First-principles data

1. Ir3Te8 (R-3): r2SCAN+rVV10 mean net atomic charge of Ir from Bader analysis -0.40 e, mean net atomic charge of Te from Bader analysis 0.15 e
2. Tl₅Th₃ (Cmcm): r2SCAN mean net atomic charge of Th from Bader analysis 1.50 e, mean net atomic charge of Tl from Bader analysis -0.90 e
3. CaIrO4 (P21): r2SCAN mean net atomic charge of Ca from Bader analysis 1.63 e, mean net atomic charge of Ir from Bader analysis 2.27 e, mean net atomic charge of O from Bader analysis -0.97 e
4. Dy₂TbK₃O₆ (C2/m): r2SCAN mean net atomic charge of K from Bader analysis 0.81 e, mean net atomic charge of Tb from Bader analysis 2.11 e, mean net atomic charge of Dy from Bader analysis 2.11 e, mean net atomic charge of O from Bader analysis -1.46 e
5. CeLaH₄ (P4/mmm): r2SCAN mean net atomic charge of La from Bader analysis 1.57 e, mean net atomic charge of Ce from Bader analysis 1.56 e, mean net atomic charge of H from Bader analysis -0.78 e
6. Heusler MnRh₂Ge: r2SCAN mean net atomic charge of Rh from Bader analysis -0.60 e, mean net atomic charge of Mn from Bader analysis 0.88 e, mean net atomic charge of Ge from Bader analysis 0.32 e
7. C₁₃H₁₃N₃O₆ (P1̄): r2SCAN+rVV10 mean net atomic charge of C from Bader analysis 0.28 e, mean net atomic charge of H from Bader analysis 0.10 e, mean net atomic charge of O from Bader analysis -0.73 e, mean net atomic charge of N from Bader analysis -0.18 e
8. Au₆SrGe₄ (I4̄2m): r2SCAN mean net atomic charge of Sr from Bader analysis 1.46 e, mean net atomic charge of Au from Bader analysis -0.49 e, mean net atomic charge of Ge from Bader analysis 0.37 e
9. CoLa₂O₅ (P1): r2SCAN+U mean net atomic charge of La from Bader analysis 2.18 e, mean net atomic charge of Co from Bader analysis 1.65 e, mean net atomic charge of O from Bader analysis -1.20 e
10. AuRhTi₆ (Pm3̄): r2SCAN mean net atomic charge of Ti from Bader analysis 0.84 e, mean net atomic charge of Rh from Bader analysis -2.53 e, mean net atomic charge of Au from Bader analysis -2.50 e
11. CoTiP (Pnma): r2SCAN mean net atomic charge of Ti from Bader analysis 1.45 e, mean net atomic charge of Co from Bader analysis -0.21 e, mean net atomic charge of P from Bader analysis -1.24 e
12. Sc3Zn4Ga4 (Immm): r2SCAN mean net atomic charge of Sc from Bader analysis 1.46 e, mean net atomic charge of Zn from Bader analysis -0.35 e, mean net atomic charge of Ga from Bader analysis -0.75 e
13. InCuNi₂ (Pmmn): r2SCAN mean net atomic charge of Ni from Bader analysis -0.20 e, mean net atomic charge of Cu from Bader analysis -0.07 e, mean net atomic charge of In from Bader analysis 0.47 e
14. In₂CaSb (P4/mmm): r2SCAN+rVV10 mean net atomic charge of Ca from Bader analysis 1.35 e, mean net atomic charge of In from Bader analysis -0.14 e, mean net atomic charge of Sb from Bader analysis -1.06 e
15. Al₃Cu₂NiTi₂Hf (Amm2): r2SCAN mean net atomic charge of Hf from Bader analysis 1.48 e, mean net atomic charge of Ti from Bader analysis 1.36 e, mean net atomic charge of Ni from Bader analysis -3.24 e, mean net atomic charge of Cu from Bader analysis -2.38 e, mean net atomic charge of Al from Bader analysis 1.27 e
16. Zr₄Sb₂AsP (P3̄m1): r2SCAN mean net atomic charge of Zr from Bader analysis 1.57 e, mean net atomic charge of Sb from Bader analysis -1.30 e, mean net atomic charge of As from Bader analysis -1.77 e, mean net atomic charge of P from Bader analysis -1.92 e
17. Be₂Sm₂GeO₇ (P4̄2₁m): r2SCAN mean net atomic charge of Sm from Bader analysis 2.25 e, mean net atomic charge of Be from Bader analysis 1.75 e, mean net atomic charge of Ge from Bader analysis 2.48 e, mean net atomic charge of O from Bader analysis -1.50 e
18. VTiInBr₆ (C2): r2SCAN+U+rVV10 mean net atomic charge of In from Bader analysis 0.79 e, mean net atomic charge of Ti from Bader analysis 1.79 e, mean net atomic charge of V from Bader analysis 1.36 e, mean net atomic charge of Br from Bader analysis -0.66 e
19. Ba5LaIn6 (Immm): r2SCAN mean net atomic charge of Ba from Bader analysis 1.12 e, mean net atomic charge of La from Bader analysis 1.23 e, mean net atomic charge of In from Bader analysis -1.14 e
20. La3GaSi3 (Imm2): r2SCAN mean net atomic charge of La from Bader analysis 1.26 e, mean net atomic charge of Ga from Bader analysis -0.61 e, mean net atomic charge of Si from Bader analysis -1.06 e
21. Zn₃Ag₄Sr₂ (Fmmm): r2SCAN mean net atomic charge of Sr from Bader analysis 1.33 e, mean net atomic charge of Ag from Bader analysis -0.52 e, mean net atomic charge of Zn from Bader analysis -0.19 e
22. ReMoCs₃O₈ (R3m): r2SCAN mean net atomic charge of Cs from Bader analysis 0.90 e, mean net atomic charge of Mo from Bader analysis 2.65 e, mean net atomic charge of Re from Bader analysis 2.91 e, mean net atomic charge of O from Bader analysis -1.03 e
23. InY₂ (Pnma): r2SCAN mean net atomic charge of Y from Bader analysis 1.22 e, mean net atomic charge of In from Bader analysis -2.44 e
24. TiPdZn2 (F-43m): r2SCAN mean net atomic charge of Ti from Bader analysis 1.38 e, mean net atomic charge of Pd from Bader analysis -1.20 e, mean net atomic charge of Zn from Bader analysis -0.09 e
25. ZrZnBa₂Te₅ (Cmc2₁): r2SCAN+rVV10 mean net atomic charge of Ba from Bader analysis 1.40 e, mean net atomic charge of Zn from Bader analysis 0.55 e, mean net atomic charge of Zr from Bader analysis 1.84 e, mean net atomic charge of Te from Bader analysis -1.04 e
26. C10H16O5 (P1): r2SCAN+rVV10 mean net atomic charge of C from Bader analysis 0.45 e, mean net atomic charge of H from Bader analysis 0.07 e, mean net atomic charge of O from Bader analysis -1.13 e
27. ordered In₃.₇₅Ga₀.₂₅Bi (P4/mmm): r2SCAN+rVV10 mean net atomic charge of In from Bader analysis 0.09 e, mean net atomic charge of Ga from Bader analysis -0.10 e, mean net atomic charge of Bi from Bader analysis -0.30 e
28. TiCrIrAl (F-43m): r2SCAN mean net atomic charge of Ti from Bader analysis 1.37 e, mean net atomic charge of Cr from Bader analysis 0.12 e, mean net atomic charge of Ir from Bader analysis -3.26 e, mean net atomic charge of Al from Bader analysis 1.77 e
29. TiMn₅O₁₂ (C2/m): r2SCAN+U+rVV10 mean net atomic charge of Mn from Bader analysis 1.99 e, mean net atomic charge of Ti from Bader analysis 2.37 e, mean net atomic charge of O from Bader analysis -1.03 e
30. Y₂Pb₂O₇ (Fd3̄m): r2SCAN mean net atomic charge of Pb from Bader analysis 2.14 e, mean net atomic charge of Y from Bader analysis 2.29 e, mean net atomic charge of O from Bader analysis -1.27 e
31. CuGe₂Se₄ (P4̄2m): r2SCAN+rVV10 mean net atomic charge of Cu from Bader analysis 0.41 e, mean net atomic charge of Ge from Bader analysis 0.85 e, mean net atomic charge of Se from Bader analysis -0.53 e
32. GaInCu (P4₂/mmc): r2SCAN mean net atomic charge of Cu from Bader analysis -0.46 e, mean net atomic charge of In from Bader analysis 0.34 e, mean net atomic charge of Ga from Bader analysis 0.11 e